tetragonal ordered Hf0.75Zr0.25O2 (#121), under biaxial strain of -2% in the (001) plane by LAK (remark: doubtful) -> hole effective mass mh* harmonically averaged over directions 1.259 m_e
AgTlS2 (R-3m) by HISS+SOC -> calculated bandgap 0.00 eV; vs lab value: AgTlS2 (phase not stated): band gap = 1.1 eV
FePtAl2 (P4/mmm) by PBEsol+SOC -> near-Fermi-level density of states (DOS, window half-width ≈ 0.2 eV) 0.255 states/eV per atom
trigonal PbSi5CGe5 (#156) by MS0 -> average volume per atom 20.6 Å³/atom